First-principles data

## tetragonal (P42/nmc) Hf0.5Zr0.5O2 with Zn on 3.12% of the cation sites and compensating vacancies on 1.56% of the O sites, stress-free, one quasi-random Zr16Hf15ZnO63 cell
r2SCAN+rVV10 results
remark: not checked against measurements
calculated electronic band gap (counting any defect levels): 4.52 eV

## wurtzite GaN in which Ca replaces 6.25% of the cations and 2.08% of the N sites are left vacant for charge compensation, zero pressure, single Ga45Ca3N47 SQS realization, uniform (no nucleation or domain walls) switching through the layered hexagonal structure
HSE06 on r2SCAN+rVV10 geometries results
calculated electronic band gap (at the transition state): 1.63 eV

## stack of MoSe2, WSe2 and WSe2 (bottom to top) in AbA BcB CbC stacking, stacking order: bottom → top, anions: uppercase, in-plane lattices: strained to match
rev-vdW-DF2 with spin-orbit coupling results
remark: not checked against measurements
calculated electronic band gap: 0.95 eV

## wurtzite GaN with Lu on 8.33% of the cation sites, (0001) film at -2% biaxial strain, one quasi-random Ga44Lu4N48 cell, lowest unconstrained path found for polarization reversal in 48 formula units
HSE06 on r2SCAN+rVV10 geometries results
calculated electronic band gap (at the transition state): 3.27 eV